Simulation summary

| crystal | symmetry | system | functional | remark | result |
|---|---|---|---|---|---|
| Mg1 O1 | Fm-3m, No. 225 | vacancy-assisted diffusion of substitutional Ca on Mg sites, path: the lowest for long-range travel, charge -2 | r2SCAN | not checked against measurements | migration energy 2.35 eV; activation volume for migration (positive when the barrier increases with pressure) 3.0 Å^3; strain derivative of the migration barrier for biaxial strain in the (001) plane (tensile positive), minimum over orientations -154 meV/%; highest slope of migration energy vs. tensile biaxial strain in the (001) plane among hop orientations 13 meV/%; lowest (signed) strain coefficient of the migration energy among orientations, under uniaxial tension along [110] -215 meV/%; maximum strain derivative of the migration barrier over orientations, uniaxial stress along [110] (tensile strain positive) 69 meV/% |
| single La interstitial in bond-switching amorphous SiO2 of ordinary density | - | Fermi level at mid-gap | PBEsol on r²SCAN geometries | not checked against measurements; the glass is a bond-switching model | minimum-energy charge state q 1 e |